Cu₂GeHgSSeTe₂ [Cm, monoclinic], [001] axis strained by +2.4%, remaining dimensions unchanged / r2SCAN meta-GGA (remark: without LO-TO splitting) / highest zone-center phonon 302 cm⁻¹
Ba₂GeMg₃ [R3̄m, rhombohedral] / r2SCAN meta-GGA (remark: without LO-TO splitting) / highest zone-center phonon 267 cm⁻¹
RbS₂Y [R3̄m, rhombohedral] / DFT-LDA (remark: without LO-TO splitting) / highest zone-center phonon 279 cm⁻¹
S₅SeW₂Zr [Cm, monoclinic] / optPBE-vdW (remark: without LO-TO splitting) / highest zone-center phonon 409 cm⁻¹